r²SCAN with HSE06 band edges predicts that Tc3Ta on an amorphous ZrO2 substrate (remark: a learned potential made the glass; doubtful) has a p-type Schottky barrier of 3.833 eV.

r²SCAN with HSE06 band edges predicts that crystalline TaZrN2 on an amorphous Al2O3 substrate (remark: a learned potential made the glass; doubtful) has a p-type Schottky barrier of 3.62 eV.

r²SCAN with HSE06 band edges gives RhV on an amorphous ZrO2 substrate (remark: a learned potential made the glass; doubtful) a p-type Schottky barrier of 3.75 eV.

r²SCAN with HSE06 band edges predicts that CoGa on amorphous HfO2 (remark: a learned potential made the glass; doubtful) has a p-type Schottky barrier of 3.986 eV.

r²SCAN with HSE06 band edges predicts that MnTc on an amorphous ZrO2 substrate (remark: a learned potential made the glass; doubtful) has a p-type Schottky barrier of 3.725 eV.

r²SCAN with HSE06 band edges predicts that crystalline V3AlN4 on amorphous ZrO2 with 4.5 O/nm² between them (remark: a learned potential made the glass; doubtful) has a p-type Schottky barrier of 2.99 eV.

r²SCAN with HSE06 band edges predicts that largely disordered Zr3Cr on an amorphous Al2O3 substrate, with 7 O/nm² at the interface (remark: a learned potential made the glass; doubtful) has a p-type Schottky barrier of 5.208 eV.

r²SCAN with HSE06 band edges gives W3Zr on an amorphous HfO2 substrate (remark: a learned potential made the glass; doubtful) a p-type Schottky barrier of 4.167 eV.

r²SCAN with hybrid band edges predicts that amorphous Y0.6Zn0.4O1.3 on top of GaN (remark: a learned potential made the glass) has a hole tunneling barrier of 1.215 eV.

r²SCAN with hybrid band edges predicts that amorphous Hf0.8Ti0.2O1.22N0.52 on top of 4H-SiC (remark: a learned potential made the glass) has a hole tunneling barrier of 0.985 eV.

r²SCAN with HSE06 band edges gives Ni3Ti on an amorphous ZrO2 substrate (remark: a learned potential made the glass; doubtful) a p-type Schottky barrier of 3.774 eV.

r²SCAN with hybrid band edges predicts that amorphous Ca0.8Si0.2O1.2 on top of GaN (remark: a learned potential made the glass) has a hole tunneling barrier of 0.935 eV.

r²SCAN with hybrid band edges gives amorphous Sr0.6Ti0.4O1.4 on GaN (remark: a learned potential made the glass) a hole tunneling barrier of 0.871 eV.

r²SCAN with HSE06 band edges gives amorphous SiO2 on top of diamond (001) (remark: a learned potential made the glass; this method missed its lab check) a hole tunneling barrier of 1.41 eV and a CBM of SiO2 above the VBM of diamond of 5.15 eV.

r²SCAN with HSE06 band edges gives crystalline Ta3YN4 on an amorphous HfO2 substrate, with 2 O/nm² at the interface (remark: a learned potential made the glass; doubtful) a p-type Schottky barrier of 4.181 eV.

r²SCAN with hybrid band edges predicts that amorphous Y0.6Ta0.4O1.9 on top of GaN (remark: a learned potential made the glass) has a hole tunneling barrier of 1.057 eV.

r²SCAN with hybrid band edges gives amorphous Al0.6Mg0.4O1.11N0.12 on top of GaN (remark: a learned potential made the glass) a hole tunneling barrier of 0.995 eV.

r²SCAN with hybrid band edges gives amorphous Ta0.7In0.3O2.2 on top of 4H-SiC (remark: a learned potential made the glass) a hole tunneling barrier of 2.27 eV.

r²SCAN with hybrid band edges gives amorphous Ti0.9Al0.1O1.95 on top of 4H-SiC (remark: a learned potential made the glass) a hole tunneling barrier of 1.983 eV.

r²SCAN with HSE06 band edges gives crystalline IrMo on an amorphous HfO2 substrate, with 4.5 O/nm² at the interface (remark: a learned potential made the glass; doubtful) a p-type Schottky barrier of 3.114 eV.

r²SCAN with HSE06 band edges predicts that CoPt on an amorphous HfO2 substrate (remark: a learned potential made the glass; doubtful) has a p-type Schottky barrier of 3.102 eV.

r²SCAN with hybrid band edges gives amorphous Zr0.8Al0.2O1.9 on 4H-SiC (remark: a learned potential made the glass) a hole tunneling barrier of 2.126 eV.

r²SCAN with HSE06 band edges gives crystalline V3TaC4 on an amorphous HfO2 substrate, with 2 O/nm² at the interface (remark: a learned potential made the glass; doubtful) a p-type Schottky barrier of 3.106 eV.

r²SCAN with HSE06 band edges gives crystalline Mo3TaN4 on amorphous Al2O3 with 2 O/nm² between them (remark: a learned potential made the glass; doubtful) a p-type Schottky barrier of 3.977 eV.